DFT results

| Formula | Symmetry | System | Functional | Remark | Result |
|---|---|---|---|---|---|
| Mo2AsP | Pmc21 | - | PET-OMat-S (machine-learned potential) | - | formation energy from the elements -0.39 eV/atom |
| Ge3Si5 | P3m1, No. 156 | -3% biaxial strain in the (0001) plane | PBE | - | cell parameter a 3.809 Å; unit cell dimension c 13.05 Å |
| β-Cu2HgI4 | I-42m | (101) surface, 11.1 Å film | HSE06 | - | ionization energy 6.19 eV |
| lithium iron germanide LiFe6Ge4 | R-3m, No. 166 | (0001) slab, 19.1 Å thick film | PBEsol | doubtful | spin polarisation in the vicinity of the Fermi level -36.10 % |